First-principles data

Q: What does r²SCAN+rVV10 give for Fr3RbS2 [P-4m2]?
A: The hole mass (in the ab plane) is 2.6 m_e and the hole mass (along c) is 1.9 m_e.